Computed values

DFT (PBEsol) gives the band of the antisymmetric N-C stretch of CH3 bonded to N (mixed with the rock of CH3 bonded to N; the lower in wavenumber of 2 such; one mode per cell) at the reacting site after the step O-H* + SiMe2(NMe2)2 → O-SiMe(NMe2)2* + CH4 on α-cristobalite SiO2(101) with 4.9 single silanols per nm² (1.6 nm² cell) (remark: such values missed their lab check in r2SCAN+rVV10; the product may have lower forms) a harmonic frequency ω of 1147 cm-1.